C16H13NO4S (P-1)
functional: r²SCAN+rVV10
C 2p orbital occupancy per atom: 2.8
centre of gravity of the occupied C 2p states with respect to the top of the valence band: -4.93 eV
H 1s orbital occupancy per atom: 0.7
centre of gravity of the occupied H 1s states with respect to the top of the valence band: -5.78 eV
O 2p orbital occupancy per atom: 4.6
centre of gravity of the occupied O 2p states with respect to the top of the valence band: -4.17 eV

Co2Ga3Hf3Ni (P-62m)
functional: r²SCAN
Ga 4s orbital occupancy per atom: 1.1
normalized first moment of the occupied Ga 4s projected density of states about EF: -7.02 eV
Ga 4p orbital occupancy per atom: 2.5
normalized first moment of the occupied Ga 4p projected density of states about EF: -3.07 eV

Cs2NaTlBi2 (Ibam)
functional: r²SCAN+rVV10
Cs 5p orbital occupancy per atom: 5.9
centre of gravity of the occupied Cs 5p states with respect to the top of the valence band: -9.71 eV
Tl 6s orbital occupancy per atom: 1.4
centre of gravity of the occupied Tl 6s states with respect to the top of the valence band: -6.11 eV
Tl 6p orbital occupancy per atom: 1.8
Bi 6s orbital occupancy per atom: 1.7

CaCuF6Na2 (P2_1/c)
functional: r²SCAN+U
Cu 3d orbital occupancy per atom: 9.1
centre of gravity of the occupied Cu 3d states with respect to the top of the valence band: -2.75 eV
F 2p orbital occupancy per atom: 5.8
centre of gravity of the occupied F 2p states with respect to the top of the valence band: -2.53 eV

barium zincate (Pna2_1)
functional: r²SCAN
Ba 5p orbital occupancy per atom: 5.8
centre of gravity of the occupied Ba 5p states with respect to the top of the valence band: -11.09 eV
Zn 3d orbital occupancy per atom: 9.9
centre of gravity of the occupied Zn 3d states with respect to the top of the valence band: -4.48 eV
O 2p orbital occupancy per atom: 5.4
centre of gravity of the occupied O 2p states with respect to the top of the valence band: -1.69 eV

Ag3TiZn12 (P4/mmm)
functional: r²SCAN
Ti 3d orbital occupancy per atom: 3.5
normalized first moment of the occupied Ti 3d projected density of states about EF: -1.43 eV
Ag 4d orbital occupancy per atom: 9.8
normalized first moment of the occupied Ag 4d projected density of states about EF: -5.76 eV
Zn 3d orbital occupancy per atom: 10
normalized first moment of the occupied Zn 3d projected density of states about EF: -7.87 eV

AuSe5Y6 (C2/m)
functional: r²SCAN
Y 4d orbital occupancy per atom: 2.2
Au 5d orbital occupancy per atom: 9.4
normalized first moment of the occupied Au 5d projected density of states about EF: -5.42 eV
Se 4p orbital occupancy per atom: 4.6
normalized first moment of the occupied Se 4p projected density of states about EF: -4.92 eV

CeFeSi2 (P-1)
functional: r²SCAN
Ce 5d orbital occupancy per atom: 2.6
normalized first moment of the occupied Ce 5d projected density of states about EF: -2.81 eV
Ce 4f orbital occupancy per atom: 1.0
normalized first moment of the occupied Ce 4f projected density of states about EF: -0.63 eV
Fe 3d orbital occupancy per atom: 7.0
normalized first moment of the occupied Fe 3d projected density of states about EF: -2.02 eV

Bi11O20P (P1)
functional: r²SCAN
O 2p orbital occupancy per atom: 5.0
centre of gravity of the occupied O 2p states with respect to the top of the valence band: -2.40 eV

AgAsO6Sb (C2/c)
functional: r²SCAN
As 4s orbital occupancy per atom: 0.7
centre of gravity of the occupied As 4s states with respect to the top of the valence band: -10.07 eV
As 4p orbital occupancy per atom: 1.2
centre of gravity of the occupied As 4p states with respect to the top of the valence band: -5.94 eV
O 2p orbital occupancy per atom: 5.0
centre of gravity of the occupied O 2p states with respect to the top of the valence band: -3.23 eV

CoGeLaSi (P2_1/m)
functional: r²SCAN
La 5d orbital occupancy per atom: 2.3
normalized first moment of the occupied La 5d projected density of states about EF: -2.74 eV
La 4f orbital occupancy per atom: 0.2
normalized first moment of the occupied La 4f projected density of states about EF: -1.83 eV
Co 3d orbital occupancy per atom: 8.0
normalized first moment of the occupied Co 3d projected density of states about EF: -1.95 eV

Eu3NaO16S4 (Pm)
functional: r²SCAN
Eu 5d orbital occupancy per atom: 0.8
normalized first moment of the occupied Eu 5d projected density of states about EF: -6.64 eV
Eu 4f orbital occupancy per atom: 6.5
normalized first moment of the occupied Eu 4f projected density of states about EF: -0.44 eV
S 3p orbital occupancy per atom: 1.2
normalized first moment of the occupied S 3p projected density of states about EF: -8.87 eV

C13H9N3O4Se (P-1)
functional: r²SCAN+rVV10
N 2p orbital occupancy per atom: 3.0
centre of gravity of the occupied N 2p states with respect to the top of the valence band: -4.36 eV
Se 4p orbital occupancy per atom: 3.1
centre of gravity of the occupied Se 4p states with respect to the top of the valence band: -3.16 eV

As2HfRb2S6 (P-3)
functional: r²SCAN+rVV10
Rb 4p orbital occupancy per atom: 6.0
centre of gravity of the occupied Rb 4p states with respect to the top of the valence band: -10.07 eV
Hf 5d orbital occupancy per atom: 2.5
As 4s orbital occupancy per atom: 1.8
centre of gravity of the occupied As 4s states with respect to the top of the valence band: -10.00 eV
As 4p orbital occupancy per atom: 2.8

Bi2LaPd2 (P2_1/m)
functional: r²SCAN+rVV10
Bi 6s orbital occupancy per atom: 1.7
normalized first moment of the occupied Bi 6s projected density of states about EF: -11.35 eV
Bi 6p orbital occupancy per atom: 3.4
normalized first moment of the occupied Bi 6p projected density of states about EF: -3.29 eV

BeTe2Zn (Pmc2_1)
functional: r²SCAN+rVV10
Zn 3d orbital occupancy per atom: 10
centre of gravity of the occupied Zn 3d states with respect to the top of the valence band: -7.08 eV
Te 5s orbital occupancy per atom: 1.6
centre of gravity of the occupied Te 5s states with respect to the top of the valence band: -11.38 eV
Te 5p orbital occupancy per atom: 4.6
centre of gravity of the occupied Te 5p states with respect to the top of the valence band: -2.79 eV

Au2LaO4 (C2/c)
functional: r²SCAN
La 5d orbital occupancy per atom: 1.1
centre of gravity of the occupied La 5d states with respect to the top of the valence band: -4.39 eV
La 4f orbital occupancy per atom: 0.2
centre of gravity of the occupied La 4f states with respect to the top of the valence band: -3.28 eV
Au 5d orbital occupancy per atom: 9.0
centre of gravity of the occupied Au 5d states with respect to the top of the valence band: -4.53 eV

perovskite rubidium cobalt fluoride
functional: r²SCAN+U
Rb 4p orbital occupancy per atom: 6.0
centre of gravity of the occupied Rb 4p states with respect to the top of the valence band: -8.54 eV
Co 3d orbital occupancy per atom: 7.1
centre of gravity of the occupied Co 3d states with respect to the top of the valence band: -2.16 eV
F 2p orbital occupancy per atom: 5.8
centre of gravity of the occupied F 2p states with respect to the top of the valence band: -3.43 eV

La6N2Sn3 (I4/mmm)
functional: r²SCAN
La 5d orbital occupancy per atom: 1.7
normalized first moment of the occupied La 5d projected density of states about EF: -1.96 eV
La 4f orbital occupancy per atom: 0.2
normalized first moment of the occupied La 4f projected density of states about EF: -1.66 eV
Sn 5s orbital occupancy per atom: 1.4
normalized first moment of the occupied Sn 5s projected density of states about EF: -6.63 eV

Pd6AlTe (P4/mmm)
functional: r²SCAN
Te 5p orbital occupancy per atom: 3.8
normalized first moment of the occupied Te 5p projected density of states about EF: -5.38 eV

CrO5P (Cc)
functional: r²SCAN+U
Cr 3d orbital occupancy per atom: 3.9
centre of gravity of the occupied Cr 3d states with respect to the top of the valence band: -4.17 eV
P 3p orbital occupancy per atom: 1.0
centre of gravity of the occupied P 3p states with respect to the top of the valence band: -5.51 eV
O 2p orbital occupancy per atom: 4.8
centre of gravity of the occupied O 2p states with respect to the top of the valence band: -3.37 eV

HfTi2C2 (R-3m)
functional: r²SCAN
Hf 5d orbital occupancy per atom: 2.9
Ti 3d orbital occupancy per atom: 2.7
normalized first moment of the occupied Ti 3d projected density of states about EF: -2.00 eV
C 2p orbital occupancy per atom: 3.4
normalized first moment of the occupied C 2p projected density of states about EF: -3.27 eV

Ca6FeN5 (P6_3/mcm)
functional: r²SCAN
Fe 3d orbital occupancy per atom: 6.3
centre of gravity of the occupied Fe 3d states with respect to the top of the valence band: -3.54 eV
N 2p orbital occupancy per atom: 4.7
centre of gravity of the occupied N 2p states with respect to the top of the valence band: -2.45 eV

La3Pd4Al4 (Immm)
functional: r²SCAN
Al 3p orbital occupancy per atom: 2.1
normalized first moment of the occupied Al 3p projected density of states about EF: -2.65 eV